{"compound": "a regular As-As bond with added NH near the interface of Al2O3 on As-terminated In0.5Ga0.5As(001)", "system": "1.2 Å into the In0.5Ga0.5As from interface 1, the upper As-terminated (001) face of In0.5Ga0.5As against Al2O3", "method": "r2SCAN", "remark": "one site in one model; a lower structure may be missing; includes a wider rearrangement of the stack; not checked against measurements", "NH binding energy (positive = bound) vs. the free radical, charge state +1 before and after [eV]": 3.73, "NH binding energy (positive = bound) vs. the free radical, charge state 0 before and after [eV]": 3.46, "binding energy (bound if positive) w.r.t. the free NH radical, p-type limit with EF at the VBM of In0.5Ga0.5As [eV]": 3.46, "energy released on binding a free NH radical, Fermi level at the middle of the In0.5Ga0.5As band gap [eV]": 3.46, "NH removal energy to a free NH radical with EF at the In0.5Ga0.5As conduction-band minimum [eV]": 3.46}
{"compound": "V_O+NH defect near the interface of monoclinic-phase HfO2(001) on amorphous SiO2", "system": "a-SiO2 side of interface 1, d = 6.2 Å", "method": "HSE06", "remark": "one site in one model; not checked against measurements", "NH binding energy (positive = bound) vs. the free radical, charge state +1 before and after [eV]": 5.30, "NH binding energy (positive = bound) vs. the free radical, charge state 0 before and after [eV]": 5.72, "binding energy (positive if bound) relative to a free NH radical (Fermi level at the CBM of monoclinic HfO2) [eV]": 5.72}
{"compound": "single oxygen vacancy with an added NH unit near the amorphous La2O3/amorphous SiO2 heterointerface", "system": "a-La2O3 side of interface 1, d = 1.8 Å", "method": "HSE06", "remark": "one site in one model; a nearby site is lower; a lower state of another sort isn't counted; not checked against measurements", "NH binding energy (positive = bound) vs. the free radical, charge state +1 before and after [eV]": 3.49}